MgSc3In3HfO12 [C2] by HSE06 hybrid DFT (remark: doubtful: it includes the strain energy of another functional's geometry) → mixing enthalpy with respect to C2 MgSc6HfO12 and C2 MgIn6HfO12 1.128 meV atom⁻¹
MgSc4In2HfO12 [C2] by HSE06 hybrid DFT (remark: doubtful: it includes the strain energy of another functional's geometry) → mixing enthalpy with respect to C2 MgSc6HfO12 and C2 MgIn6HfO12 -9.579 meV atom⁻¹